Computed values

SiCl₂SiCl₃ adsorbed on the (111) facet of CoSi₂ with Si as the terminating layer
functional: RPBE//rev-vdW-DF2
remark: the same calculation in rev-vdW-DF2 missed its lab check
formation energy E_f with respect to gaseous HCl, SiH₄ and H₂: -3.37 eV

interstitial O in amorphous In-Ga oxide (In:Ga = 1:1), at a site where it rests at charge 0 as a peroxide ion, with O bonded to In at 2.17 Å, In at 2.19 Å, and O bonded to Ga at 1.96 Å, Ga at 2.20 Å, In at 2.29 Å, Fermi level at the conduction band minimum, against ½O2
functional: HSE06 (relaxed in HSE06)
remark: a learned potential made the glass; not checked against measurements, and a related check on crystals missed; one site in one model
E_f (q = 0): 1.07 eV
E_f (q = -1): 0.60 eV
E_f (q = -2): -0.95 eV

CH₃NCH/NiSi(010) (Ni/Si-terminated, axis convention b < a < c)
functional: optB88-vdW//rev-vdW-DF2
remark: the same calculation in rev-vdW-DF2 missed its lab check
formation energy E_f with respect to gaseous CH₄, NH₃ and H₂: 1.28 eV

CHCCHCHCC_ads on molybdenum (111)
functional: r2SCAN+rVV10//rev-vdW-DF2
remark: the same calculation in rev-vdW-DF2 missed its lab check
formation energy relative to CH₄(g) and H₂(g): 5.07 eV

CH2C(O)O adsorbed on Ru(10-15)
functional: optB88-vdW//rev-vdW-DF2
remark: the same calculation in rev-vdW-DF2 missed its lab check
formation energy E_f with respect to gaseous CH₄, H₂O and H₂: 1.05 eV

interstitial H near the interface of Al2O3 on As-terminated In0.5Ga0.5As(001), 5.0 Å into the amorphous Al2O3 from interface 1, the upper As-terminated (001) face of In0.5Ga0.5As against Al2O3, bonded to 1 O at charge +1, bonded to 2 Al at charge -1, Fermi level at the VBM of In0.5Ga0.5As, against H2 molecules
functional: HSE06 hybrid DFT
remark: one site in one model; its depth differs with its charge; not checked against measurements
E_f (q = -1): 0.54 eV

N on O's site in amorphous In-Ga-Zn oxide (In:Ga:Zn = 2:1:3), at an O site originally bonded to Zn at 1.85 Å, Zn at 2.10 Å, In at 2.15 Å, Fermi level at the conduction band minimum, against ½N2 and ½O2
functional: HSE06 (relaxed in HSE06)
remark: a learned potential made the glass; not checked against measurements, and a related check on crystals missed; one site in one model
E_f (q = +1): 4.86 eV
E_f (q = 0): 4.58 eV
E_f (q = -1): 3.81 eV

Al(Me-amd)(CH3) adsorbed on Rh(111), Me-amd: N,N'-dimethylacetamidinate
functional: r2SCAN+rVV10//rev-vdW-DF2
remark: the same calculation in rev-vdW-DF2 missed its lab check; the slab's lower magnetic state isn't used
reaction energy to form it from solid aluminum and gaseous CH₄, NH₃ and H₂: 1.54 eV